{"formula": "the gas-phase dissociation VO(OMe)3⁻ → V(OMe)3 + O⁻", "xc": "ωB97M-V//ωB97X-D3(BJ)", "remark": "not checked against measurements", "dissociation energy (T = 0 K) [eV]": 5.95}
{"formula": "As1 Ga1", "case": "point defect Sc(Ga), neutral, defect concentration 1 × 10²⁰ cm⁻³", "xc": "PBEsol (partly with r²SCAN force constants) + T-matrix and Boltzmann transport", "remark": "the same calculation in r2SCAN missed its lab check; from a small supercell, whose images affect the defect strongly", "κL (300 K, defect mass perturbation only) [W/m·K]": 34.4, "phonon thermal conductivity at room temperature with defect-induced force-constant changes but no mass difference [W/m·K]": 20.5}